With PBEsol, we obtain for a single Re adatom on a MoTe2 monolayer (before reaction with the surface) (remark: the same calculation in r2SCAN+rVV10 missed its lab check; an atom lies within the surface) an energy gain on adsorption of an isolated atom, E(slab) + E(free atom) − E(adatom/slab) of 5.28 eV. With r²SCAN+rVV10, we obtain for a single In_ad on W(110) + 0.5 ML O (2×1 adlayer in 3-fold hollows) (before reaction with the surface) (remark: this method missed its lab check) an energy gain on adsorption of an isolated atom, E(slab) + E(free atom) − E(adatom/slab) of 2.75 eV. Calculations on a single Pt adatom on monolayer 1T-PtSe2 (unreacted with the surface) with r²SCAN+rVV10 (remark: this method missed its lab check; rests on an intact structure that is metastable against reacting with the surface) yield an energy gain on adsorption of an isolated atom, E(slab) + E(free atom) − E(adatom/slab) of 3.13 eV. Calculations on Mg adatom/4H-SiC(0001):H (one H on each outermost Si) (before reaction with the surface) with r²SCAN+rVV10 (remark: this method missed its lab check) yield an energy gain on adsorption of an isolated atom, E(slab) + E(free atom) − E(adatom/slab) of 0.10 eV. With PBEsol, we obtain for an isolated Mo atom on 2×1-reconstructed Si(100) with each dimer atom capped by one H (adsorbate–surface reactions permitted) (remark: the same calculation in r2SCAN+rVV10 missed its lab check; an atom lies within the surface; it reacts with the surface, and a lower structure may well be missing) an energy gain on adsorption of an isolated atom, E(slab) + E(free atom) − E(adatom/slab) of 4.87 eV. With r²SCAN+rVV10, we obtain for a single Zn adatom on bare MgO(100) (unreacted with the surface) (remark: this method missed its lab check) an energy gain on adsorption of an isolated atom, E(slab) + E(free atom) − E(adatom/slab) of 0.30 eV. Calculations on a single Pd adatom on monolayer 1T-SnS2 (unreacted with the surface) with HSE06+D3(BJ)//r²SCAN+rVV10 (remark: the same calculation in r2SCAN+rVV10 missed its lab check) yield an energy gain on adsorption of an isolated atom, E(slab) + E(free atom) − E(adatom/slab) of 3.11 eV. With PBEsol, we obtain for a single Mg adatom on Mo(110), with half a layer of O in threefold hollows (2×1) (including any reaction with the surface) (remark: the same calculation in r2SCAN+rVV10 missed its lab check; it reacts with the surface, and a lower structure may well be missing) an energy gain on adsorption of an isolated atom, E(slab) + E(free atom) − E(adatom/slab) of 1.96 eV.